DFT results

| Crystal | Space group | Case | Method | Result |
|---|---|---|---|---|
| wurtzite AlN | P63mc | Y on Al's site | DD-RSH-CAM | shortest Y–N bond length, q = +1 2.13 Å; Y off-site displacement, q = +1 0.15 Å; shortest Y–N bond length, q = 0 2.15 Å; Y off-site displacement, q = 0 0.06 Å |
| h-BN | P63/mmc | Y on B's site | DD-RSH-CAM | shortest Y–N bond length, q = +2 2.14 Å; Y off-site displacement, q = +2 1.38 Å; shortest Y–N bond length, q = +1 2.08 Å; Y off-site displacement, q = +1 1.23 Å; shortest Y–N bond length, q = 0 2.07 Å; Y off-site displacement, q = 0 1.06 Å |